DFT results

crystal, space group, system, functional, result
Zn4InP5, P2/m, -, r2SCAN+rVV10, enthalpy of formation -0.3 eV/atom
Mn4GeSe2, I4/mmm, transition: Néel, "HSE06 fit to orders, Monte Carlo", "T_N (HSE06, fit to magnetic configurations) 501 K"